LAK on r2SCAN geometries run on amorphous In-Ga oxide (In:Ga = 2:1), In atom (bonded to 5 O; to 6 O without the defect; 3.12 Å from the defect) at two interstitial H from a split H2 (charge 0; as one H on metal and a hydroxyl; the metals nearest to either H are In at 1.7 Å, Ga at 2.5 Å, In at 2.7 Å, In at 2.8 Å and In at 3.0 Å) (remark: such values missed their lab check, which had only other elements; a learned potential made the glass) finished: quadrupole coupling C_Q of ¹¹⁵In = 234 MHz
LAK on r2SCAN geometries run on amorphous In-Zn-O with In:Zn = 5:1, In atom (neighbours O at 2.03, 2.12 and 2.19 Å; H at 1.78 Å; nearest metal Zn at 3.30 Å; 1.78 Å from the defect) at an O vacancy holding one H (charge +1; as H on metal; the missing O was bonded to 4 In; nearest metals In at 2.0 Å, In at 2.4 Å, In at 2.5 Å, In at 2.7 Å and Zn at 3.1 Å) (remark: such values missed their lab check, which had only other elements; a learned potential made the glass) finished: quadrupole coupling C_Q of ¹¹⁵In = -364 MHz, field-gradient asymmetry η = 0.32
LAK on r2SCAN geometries run on amorphous In-Ga oxide (In:Ga = 1:1), In atom (bonded to 6 O at 2.10 to 2.45 Å), defect-free, quenched sample 5 (remark: such values missed their lab check, which had only other elements; a learned potential made the glass; the sign means little, as η is near 1) finished: quadrupole coupling C_Q of ¹¹⁵In = -200 MHz
LAK on r2SCAN geometries run on amorphous In-Zn-O with In:Zn = 2:1, In atom (bonded to 6 O at 2.04 to 2.48 Å), pristine, quenched model 8 (remark: such values missed their lab check, which had only other elements; a learned potential made the glass) finished: quadrupole coupling C_Q of ¹¹⁵In = 143 MHz
HSE06 on r2SCAN geometries run on In2O3 with an amorphous structure, In atom (bonded to 6 O; 3.45 Å from the defect) at interstitial H (charge -1; as a hydroxyl; nearest metals In at 2.5 Å, In at 2.6 Å, In at 2.8 Å, In at 2.9 Å and In at 3.3 Å) (remark: such values missed their lab check, which had only other elements; a learned potential made the glass; it may ionize in a larger cell; metals trap two of the electrons, and in HSE06 such forms are almost never as stable as charge +1) finished: quadrupole coupling C_Q of ¹¹⁵In = -238 MHz
HSE06 on r2SCAN geometries run on amorphous In-Ga-Zn oxide (In:Ga:Zn = 4:1:1), In atom (bonded to 6 O; 3.27 Å from the defect) at interstitial H (charge -1; as H on metal; nearest metals Ga at 1.6 Å, In at 2.0 Å, In at 3.1 Å, In at 3.3 Å and In at 3.4 Å) (remark: such values missed their lab check, which had only other elements; a learned potential made the glass; usually not the lowest form at this charge; includes a lasting rearrangement of the glass) finished: quadrupole coupling C_Q of ¹¹⁵In = -145 MHz
HSE06 on r2SCAN geometries run on amorphous In-Zn-O with In:Zn = 1:1, In atom (bonded to 4 O; 2.68 Å from the defect) at an O vacancy holding two H (charge 0; as two H on metals; the missing O was bonded to 3 In and 1 Zn; nearest metals Zn at 1.9 Å, In at 2.1 Å, In at 2.2 Å, In at 2.8 Å and In at 3.0 Å) (remark: such values missed their lab check, which had only other elements; a learned potential made the glass) finished: quadrupole coupling C_Q of ¹¹⁵In = 229 MHz
r2SCAN with semicore states run on non-crystalline In–Ga–Zn oxide with [In]:[Ga]:[Zn] = 2:3:1, In atom (bonded to 6 O at 2.06 to 2.37 Å), pristine, quenched model 3 (remark: such values missed their lab check, which had only other elements; a learned potential made the glass; the sign means little, as η is near 1) finished: quadrupole coupling C_Q of ¹¹⁵In = 213 MHz
DFT (r2SCAN) run on non-crystalline In–Ga–Zn oxide with [In]:[Ga]:[Zn] = 3:1:1, In atom (bonded to 5 O; 3.70 Å from the defect) at interstitial H (charge -1; as H on metal; nearest metals Zn at 1.6 Å, In at 1.9 Å, In at 2.3 Å, Zn at 3.0 Å and Zn at 3.5 Å) (remark: such values missed their lab check, which had only other elements; a learned potential made the glass; usually not the lowest form at this charge) finished: quadrupole coupling C_Q of ¹¹⁵In = 292 MHz, field-gradient asymmetry η = 0.66
LAK on r2SCAN geometries run on non-crystalline In–Ga–Zn oxide with [In]:[Ga]:[Zn] = 3:2:1, In atom (bonded to 6 O at 2.04 to 2.31 Å), pristine, quenched model 4 (remark: such values missed their lab check, which had only other elements; a learned potential made the glass) finished: quadrupole coupling C_Q of ¹¹⁵In = 104 MHz
HSE06 on r2SCAN geometries run on amorphous In-Ga-O with In:Ga = 3:1, In atom (bonded to 6 O; 3.49 Å from the defect) at interstitial H (charge +1; as a hydroxyl; nearest metals In at 2.5 Å, In at 2.7 Å, In at 2.9 Å, In at 3.2 Å and In at 3.3 Å) (remark: such values missed their lab check, which had only other elements; a learned potential made the glass) finished: quadrupole coupling C_Q of ¹¹⁵In = 196 MHz
HSE06 on r2SCAN geometries run on amorphous In-Ga-Zn oxide (In:Ga:Zn = 10:1:1), In atom (bonded to 5 O; 3.74 Å from the defect) at an O vacancy (charge 0; the missing O was bonded to 4 In; nearest metals In at 1.5 Å, In at 1.9 Å, In at 2.4 Å, In at 2.6 Å and In at 3.7 Å) (remark: such values missed their lab check, which had only other elements; a learned potential made the glass; includes a lasting rearrangement of the glass) finished: quadrupole coupling C_Q of ¹¹⁵In = 172 MHz
r2SCAN with semicore states run on amorphous In-Ga-O with In:Ga = 1:2, In atom (bonded to 5 O at 2.10 to 2.21 Å), pristine, quenched model 8 (remark: such values missed their lab check, which had only other elements; a learned potential made the glass) finished: quadrupole coupling C_Q of ¹¹⁵In = -217 MHz
DFT (r2SCAN) run on low-density a-InGaZnO4 (ρ = 5.53 g/cm³), In atom (bonded to 5 O; to 4 O without the defect; 2.72 Å from the defect) at an O vacancy with one H 2.5 Å away (charge -1; as H on metal; the missing O was bonded to 4 In; the metals nearest to the vacant site are In at 1.9 Å, In at 2.0 Å, In at 2.5 Å, In at 2.7 Å and Ga at 3.6 Å) (remark: such values missed their lab check, which had only other elements; a learned potential made the glass; metals trap two of the electrons, and in HSE06 such forms are almost never as stable as charge +1; includes a lasting rearrangement of the glass; the sign means little, as η is near 1) finished: quadrupole coupling C_Q of ¹¹⁵In = 171 MHz, field-gradient asymmetry η = 0.90
LAK on r2SCAN geometries run on non-crystalline In–Ga–Zn oxide with [In]:[Ga]:[Zn] = 5:1:6, In atom (bonded to 6 O at 2.15 to 2.39 Å), pristine, quenched model 5 (remark: such values missed their lab check, which had only other elements; a learned potential made the glass) finished: quadrupole coupling C_Q of ¹¹⁵In = 226 MHz